Calculated properties

CePt2Al3 [#191] / r2SCAN meta-GGA / density: 9.37 g/cm³ / energy above competing phases: 56 meV/atom / cohesive energy: 5.40 eV/atom / states at Fermi level: 0.60 per eV per atom
LiFeAlF6 [C2] / r²SCAN+U / density: 3.65 g/cm³ / energy above competing phases: 1 meV/atom
K2WO3S [#12] / r2SCAN meta-GGA / density: 3.95 g/cm³ / energy above competing phases: -11 meV/atom / cohesive energy: 5.10 eV/atom
Ca2OsH6 [#225] / r2SCAN meta-GGA / density: 4.89 g/cm³ / energy above competing phases: -257 meV/atom / cohesive energy: 3.63 eV/atom